compound & space group & system & method & remark & result \\
\hline
rhombohedral Fe3Mg2Sn & R-3m & - & r2SCAN meta-GGA & - & largest spin magnetic moment in an atom-centered sphere 2.75 μB \\
LaIrGe2 & Cmcm & - & r2SCAN meta-GGA & - & reflectance at 450 nm 41 %; reflectance at 550 nm 44 %; reflectance at 633 nm 49 %; reflectance at 650 nm 49 % \\
orthorhombic HfO4Sn & Cmmm & - & r2SCAN shifted to the HSE06 gap & - & long-wavelength refractive index 1.97; high-frequency dielectric constant ε∞ 3.87; refractive index at a wavelength of 589 nm 2.00; zero-frequency electronic birefringence Δn(0) 0.105; Δn(589 nm) 0.107; Abbe number (νd) 43 \\
orthorhombic Cu3GaPt2 & Pmm2 & - & r2SCAN meta-GGA & - & Drude plasma frequency 5.76 eV; root-mean-square Fermi velocity 8.22 ×10⁵ m/s; ρ0 × λ 12.3 ×10⁻¹⁶ Ω m²; min. plasma freq. 5.17 eV; maximum Drude plasma frequency 6.19 eV; best-axis ρλ 10.8 ×10⁻¹⁶ Ω m² \\
monoclinic P2SiSr & C2/c & - & HSE06 hybrid DFT & - & calculated band gap 1.6 eV \\
monoclinic Ag2GaY8 & C2/m & - & r2SCAN meta-GGA & - & n(Ga 4p) per atom summed over filled states 2.6; centroid of the occupied Ga 4p PDOS (EF = 0) -1.79 eV \\
tetragonal As4MnPt3Sr2 & P-4m2 & - & r2SCAN meta-GGA & - & crystallographic density Dx 9.19 g/cm³ \\
trigonal NdO2PmSe & P3m1 & - & r2SCAN shifted to the HSE06 gap & 4f levels left out & direct absorption onset at α = 1 μm⁻¹ 4.08 eV; calculated absorption onset relative to the band gap 0.95 eV; direct absorption onset at α = 10 μm⁻¹ 4.60 eV; α_direct at λ = 589 nm 0.00 per μm; ideal solar cell efficiency for a 0.5 μm thick absorber with direct absorption only 0.0 % \\
tetragonal Co2La2O3Se2 & I4/mmm & - & r2SCAN meta-GGA & - & compression modulus 90 GPa \\
tetragonal O4RuSb & I41md & - & HSE06 hybrid DFT & - & largest unsigned sphere-projected magnetic moment among ruthenium sites 0.62 μB \\
tetragonal AgBi2Mg5Rh2 & P4/mbm & - & r2SCAN meta-GGA & - & reflectance at 450 nm 62 %; reflectance at 550 nm 66 %; reflectance at 633 nm 66 %; reflectance at 650 nm 67 % \\
cubic Mg4SrY & F-43m & - & r2SCAN meta-GGA & - & interband ε2 at 3 eV 11; interband ε2 at 5 eV 2.6 \\
orthorhombic BiSe3Sr & P212121 & - & r2SCAN+rVV10 & - & effective mass of holes in the b direction 0.83 m_e; hole effective mass along [100] 1.2 m_e; hole effective mass along c 6.1 m_e \\
tetragonal GaNiY2 & P4/mmm & - & r2SCAN meta-GGA & - & CIELAB lightness L* 75; CIE 1976 a* coordinate 1; b* value 4; CIE 1976 a,b chroma 4 \\
hexagonal As7Co12Nb2 & P-6 & - & r2SCAN meta-GGA & - & first-neighbor distance r(Co–As) 2.22 Å; first-neighbor distance r(Nb–As) 2.81 Å \\
tetragonal AuGa7La2 & P4mm & - & r2SCAN meta-GGA & - & volume 20 A^3/atom \\
orthorhombic O7Sc3Ta & Cmcm & - & r2SCAN meta-GGA & - & tantalum electric field gradient (Vzz) 38.9 ×10²¹ V/m²; η of the EFG at Ta 0.21; modulus of the tantalum nuclear quadrupole coupling e²Qq/h 2982 MHz; highest pure quadrupole resonance frequency of tantalum 636 MHz \\
triclinic C19H20Ru & P-1 & recoil-free γ-ray resonance absorption by ruthenium-99 & r2SCAN+rVV10 & - & isomeric shift of ruthenium referred to Ru metal -0.54 mm/s; Ru Mössbauer quadrupole coupling constant e²qQ -0.63 mm/s; ruthenium electric field gradient (Vzz) -8.20 ×10²¹ V/m²; η of the EFG at Ru 0.36 \\
rhombohedral CsF6Se & R-3m & - & r2SCAN meta-GGA & - & volume 18 A^3/atom \\
monoclinic B12CdH12 & Cc & - & r2SCAN+rVV10 & - & average Bader volume per Cd atom 16.2 Å3; average Bader volume per B atom 6.5 Å3; average Bader volume per H atom 9.9 Å3 \\
cubic Al6Am4O12Te & I-43m & - & r2SCAN meta-GGA & - & n(O 2p) per atom summed over filled states 5.1; occupied O 2p band center relative to the valence band maximum -6.26 eV; n(Te 5s) per atom summed over filled states 1.6; occupied Te 5s band center relative to the valence band maximum -11.69 eV; n(Te 5p) per atom summed over filled states 4.5; occupied Te 5p band center relative to the valence band maximum -3.30 eV \\
Ca2Pd3 & Immm & - & r2SCAN meta-GGA & - & calculated band gap 0.0 eV \\
rhombohedral BiRb4Se8Sm3 & R-3m & - & r2SCAN+rVV10 & - & volume 31 A^3/atom \\
NaCuThS3 & Cmcm & - & HSE06 hybrid DFT & - & calculated Eg^dir 2.90 eV; calculated fundamental gap including spin–orbit effects 2.82 eV; calculated minimum direct band gap with spin-orbit coupling 2.89 eV \\